Compound; Space group; System; Functional; Remark; Result
gas-phase dissociation Zn(SiMe3) → Zn + SiMe3; -; -; B2GP-PLYP-D3(BJ)//ωB97X-D3(BJ); not checked against measurements; bond cleavage energy at 0 K 0.59 eV
hydrogen interstitial close to the amorphous Al2O3/amorphous InGa3Zn2O8 interface; -; 3.0 Å into the amorphous InGa3Zn2O8 from interface 2, bonded to 1 O at charge +1, bonded to 1 Ga + 1 In at charge -1, Fermi level at the VBM of amorphous InGa3Zn2O8, against H2 molecules; HISS; "one site in one model; not checked against measurements"; E^f (q = 0) 4.03 eV
1H-WS2 monolayer, free-standing, with one top-side S point vacancy and one Re atom; -; -; HSE06+rVV10 on r²SCAN+rVV10 geometries; "not checked against measurements; from below, a trap on the path costs more to leave"; "penetration barrier from above, relative to the landing site 4.46 eV; penetration barrier from below, relative to the landing site 1.66 eV"
EtCp adsorbed on Ru(10-15); -; -; rev-vdW-DF2; -; "d(C_ads–Ru_surf), shortest 2.13 Å; largest C-C bond length inside the adsorbate 1.53 Å"
ZnInGaO4; #160; O-site N, ordered model, (3 Ga + 1 Zn)-coordinated O site, charge -1, no free-carrier scattering, 1e20 defects/cm³, averaged over directions; r²SCAN + T-matrix and Boltzmann transport; "this method missed its lab check on dopants that give free carriers; the defect's scattering is probably a little low; the real, disordered material conducts heat much less well; probably a little high, from the phonon mesh"; "drop in κ_lat at T = 300 K 3.5 %; defect-induced thermal resistivity at 300 K 1.5 m K/kW"
gaseous Co(CO)(NO)(PF3); -; name: carbonyl(nitrosyl)(trifluorophosphine)cobalt; r²SCAN-D4//ωB97X-D3(BJ); "not checked against measurements; an electronic state is unsure"; negative-ion vertical detachment energy 2.56 eV
gaseous RhF(OH)⁺; -; triplet, cation of: fluoro(hydroxo)rhodium; ωB97X-D3(BJ); -; "Rh–F interatomic distance 1.774 Å; Rh–O interatomic distance 1.773 Å; fluorine–rhodium–oxygen angle 180 °"
4H-SiC(000-1) with all other sites capped by H; -; "reaction C2H4(g) → C2H4* (addition to dangling bonds; one C atom bonds to the bare site) at a bare C atom, a neighbouring C bears H, 0.98 nm² cell"; rev-vdW-DF2//r²SCAN+rVV10; r2SCAN+rVV10 missed its lab check on barriers; "Ea (relative to the adsorbed state) 0.10 eV; TS energy vs. separated reactants -0.10 eV; ΔE‡_rev 0.69 eV; maximum uphill energy along the reaction pathway, from any state to any later one 0.10 eV"